r2SCAN+rVV10 predicts that Hf2N4Zr (Pnma) has an energy of formation of -1.9 eV per atom.